DFT-HSE06 gives a (101) film of Mg2PdSn2 (about 9 Å thick (on the ordered crystal's own axes), with Zn for the outermost Mg) a D(E) averaged from about 0.2 eV below to about 0.2 eV above E_F of 0.185 states/eV per atom. DFT-r2SCAN gives Ba2SrSn2Sb4 (C2/m) a D(E) averaged from about 0.2 eV below to about 0.2 eV above E_F of 0.242 states/eV per atom. optB88-vdW predicts that the (10-10) facet of TaAu5 (P-62m) (thickness t = 12.8 Å) has a D(E) averaged from about 0.2 eV below to about 0.2 eV above E_F of 0.603 states/eV per atom. DFT (LDA) predicts that the (001) facet of tetragonal YC2 (thickness t = 9.2 Å) has a D(E) averaged from about 0.2 eV below to about 0.2 eV above E_F of 0.372 states/eV per atom. DFT-PBEsol predicts that a (110) thin film of MgLaNiAl (thickness ≈ 8 Å, indices referred to the ordered cell, In substituted for the outermost Al) has a D(E) averaged from about 0.2 eV below to about 0.2 eV above E_F of 0.785 states/eV per atom. DFT-PBEsol gives the (10-10) surface of YNiIn (P-62m) (6.4 Å film) (remark: doubtful) a D(E) averaged from about 0.2 eV below to about 0.2 eV above E_F of 1.095 states/eV per atom. optPBE-vdW predicts that the (110) facet of ZrAu2Al (Fm-3m) (thickness t = 4.6 Å) has a D(E) averaged from about 0.2 eV below to about 0.2 eV above E_F of 0.814 states/eV per atom. DFT-r2SCAN predicts that the (001) facet of ZrPtSi2 (Cmcm) (thickness t = 5.9 Å) has a D(E) averaged from about 0.2 eV below to about 0.2 eV above E_F of 0.671 states/eV per atom. rVV10 predicts that ScCu2Al (Fm-3m) has a D(E) averaged from about 0.2 eV below to about 0.2 eV above E_F of 0.394 states/eV per atom and a ⟨v_F⟩ of 5.599 10⁵ m/s. DFT-PBEsol gives the (010) facet of HfZrW2C4 (C2/m) (thickness t = 4.7 Å) a D(E) averaged from about 0.2 eV below to about 0.2 eV above E_F of 0.496 states/eV per atom. DFT-r2SCAN gives the (11-20) facet of AuAg3In (R3m) (thickness t = 10.4 Å) a D(E) averaged from about 0.2 eV below to about 0.2 eV above E_F of 0.361 states/eV per atom. DFT-HSE06 predicts that the (11-20) facet of FeCo7 (P-6m2) (thickness t = 3.7 Å) (remark: doubtful: the cells may differ in a second way, such as a distortion that only some of them made, so their differences needn't come from the stated change) has a D(E) averaged from about 0.2 eV below to about 0.2 eV above E_F of 0.207 states/eV per atom.